Calculated properties

Formula, System, Functional, Remark, Isotropic ²⁷Al HFCC [MHz], Axial part b of the aluminum-27 hyperfine interaction (A∥ = A_iso + 2b) [MHz]
AlN, "Sc–Li complex (ScAl–LiAl), charge +1, spin 3/2, about Cs symmetry, nucleus: Al with 4 N at 1.87 to 1.89 Å, 3.81 Å from the atom with the most spin, mean of 2 alike", DD-PBE0 on HSE06 geometries, the isotropic part lacks core polarization, -8.60, 0.37